Simulation summary

We ran r²SCAN on SrW$_{2}$O$_{6}$ [C2/m] (-1% biaxial strain parallel to (001)) and found that its volume per atom is 13.9 Å³ per atom.
We ran r²SCAN on MgYAu$_{2}$ [Fm-3m] and found that its near-Fermi-level density of states (DOS, window half-width ≈ 0.2 eV) is 0.502 states/eV per atom, its mean Fermi speed is 7.793 10⁵ m/s, its Drude plasma energy ħω_p averaged over directions is 6.631 eV and its directionally averaged resistivity–mean free path product is 9.948 10⁻¹⁶ Ω m².
We ran GGA-PBEsol on MgCdTeS [Pm] (applied [001]–[010] shear of +3.6%) (remark: without LO-TO splitting) and found that its ω$_{max}$(Γ) is 336 1/cm.
When InGa$_{2}$AlAs$_{4}$ [P3m1] is calculated with r²SCAN, the ΔE$_{f}$ is -0.45 eV per atom.
We ran SevenNet-l3i5 (machine-learned potential) on AgAuCu$_{2}$Sn$_{8}$ [I4/mmm] and found that its ΔE$_{f}$ is -0.02 eV per atom.
When Ta$_{4}$P$_{4}$TeSe$_{3}$ [C2] is calculated with vdW-DF-C09, the near-Fermi-level density of states (DOS, window half-width ≈ 0.4 eV) is 0.416 states/eV per atom.
When Cu2HgPbTe4 [I-42m] is calculated with GGA-PBEsol, the min. optical phonon freq. at Γ (imag. as negative) is 36.10 1/cm.
When Hf$_{4}$SiC$_{2}$P [P-6m2] is calculated with BEEF-vdW, the near-Fermi-level density of states (DOS, window half-width ≈ 0.2 eV) is 0.323 states/eV per atom.
We ran r²SCAN on CsAgH3 [I4/mmm] and found that its compression modulus is 13 GPa.
When TiAu$_{2}$Cu [P4/mmm] is calculated with PET-OMat-S (machine-learned potential), the compression modulus is 139 GPa.
When CdHgBe$_{5}$S$_{7}$ [R3m] is calculated with r²SCAN, the ΔE$_{f}$ is -0.92 eV per atom.
When CoPd3 [P4/mmm] (-2% biaxial strain in the (001) plane) is calculated with r²SCAN (remark: without LO-TO splitting), the ω$_{max}$(Γ) is 244 1/cm.
We ran r²SCAN on Ca$_{2}$Cu$_{2}$AsSb [P-6m2] and found that its ΔE$_{f}$ is -0.84 eV per atom.
We ran SCAN on Au3NbTe4 [P-43m] and found that its m$_{e}$* is 0.57 m0.
When TiAl [Cm] is calculated with GGA-PBEsol, the volume per atom is 16.0 Å³ per atom.
Measurements on unstrained NbCo2Al (L2_1, Fm-3m) find a saturation moment per atom of 0.338 μB. When L21 NbCo$_{2}$Al (applied [001]–[110] shear of +4.5%) is calculated with r²SCAN, the magnetic moment per atom is 0.50 μB/atom.